{"compound": "V-terminated V₂AlC(0001) (211 MAX structure) with a Ga(010) overlayer", "method": "r²SCAN+rVV10", "ideal work of separation [J/m2]": 3.44, "contact angle θ [°]": 0, "interfacial distance [Å]": 2.02}
{"compound": "F4̄3m GaSb(100)/P4̄m2 InGaSb₂(001) [zincblende (100)], fit 4", "method": "r²SCAN+rVV10 with HSE06 band edges", "remark": "not checked against measurements", "valence band offset ΔEv (positive if lower in InGaSb₂) [eV]": -0.09, "conduction band offset ΔEc (positive if lower in InGaSb₂) [eV]": 0.41}
{"compound": "I4/mmm TiAl3(001) on P-1 Mg2V2O7(001)", "method": "r²SCAN+rVV10", "closest atomic contact across the interface [Å]": 1.82, "interface dipole barrier [eV]": -0.16}
{"compound": "Pnma MoO3(100) on Fm-3m RbI(110)", "method": "r²SCAN+rVV10", "ideal work of separation [J/m2]": 0.23, "closest atomic contact across the interface [Å]": 2.92, "interface dipole barrier [eV]": 0.92}
{"compound": "Fd-3m YRh2(111) on P41212 TeO2(100)", "method": "r²SCAN+rVV10", "remark": "this method failed a lab check: work of separation", "ideal work of separation [J/m2]": 3.95}
{"compound": "SiGe/a-Si₀.₉Hf₀.₁O₂ interface", "method": "r²SCAN", "remark": "a learned potential made the glass; this method failed its lab check", "volumetric mass density of the gate dielectric [g/cm³]": 2.778, "electronic contribution to the insulator's dielectric constant": 2.253}
{"compound": "Sb in place of Ge at the interface of Al(001) on Ge(001)", "system": "1.55×10¹⁴ per cm²", "method": "HSE", "remark": "an idealized interface; the same calculation in r2SCAN failed its lab check", "energy change on moving the impurity from the main interface site to a substitutional site in the germanium interior [eV]": 0.94, "energy difference ΔE (substitutional site in the 3rd Ge atomic plane minus main interfacial site) [eV]": 0.29, "ΔE (substituting for Ge in Ge atomic layer 2, relative to the main interface site) [eV]": 0.13, "site energy w.r.t. the main interface site (substitutional, 1st Ge atomic layer) [eV]": 0.00}
{"compound": "Pa3̄ PtAs₂(110) deposited on I4̄2d CuInSe₂(110)", "method": "r²SCAN+rVV10", "ideal work of separation [J/m2]": 1.23, "closest atomic contact across the interface [Å]": 2.36, "interface dipole barrier [eV]": -0.04}